{"compound": "W (tungsten)", "space_group": "#229", "system": "under (112)[11-1] shear, all other stress components relaxed", "method": "r2SCAN", "remark": "past the first instability in r2SCAN", "smallest tungsten–tungsten separation at maximum stress between atoms that were neighbours at zero strain [Å]": 2.66, "max. W-W interatomic distance at max. stress (zero-strain neighbor list) [Å]": 3.50}